{"formula": "low-density amorphous structure of InGaZnO4 at 4.75 grams per cubic centimetre", "case": "Ga atom (bonded to 4 O at 1.83 to 1.93 Å), melt-quench model no. 3, without defects", "xc": "r2SCAN", "remark": "such values missed their lab check; a learned potential made the glass; the sign means little, as η is near 1", "⁷¹Ga quadrupolar coupling constant C_Q [MHz]": 22.7, "electric-field-gradient (EFG) asymmetry η": 0.94}
{"formula": "AlRu(401) surface", "sg": "Pm-3m, No. 221", "case": "unreconstructed, vicinal to Al-ended (100), second lowest-energy edge termination in PBEsol at midway chemical potentials, whose least coordinated atom is Al with 8 neighbours, with 0.5 fewer Al atoms per period than the crystal and its terraces would have", "xc": "r²SCAN+rVV10 on rescaled PBEsol geometries", "remark": "not checked against measurements", "surface formation energy (chemical potentials midway between the pure elements' limits) [J m⁻²]": 2.01}